| formula | space group | functional | volume [Å^3/atom] |
|---|---|---|---|
| HfMoO5 | Amm2, No. 38 | DFT (PBE) | 14.4 |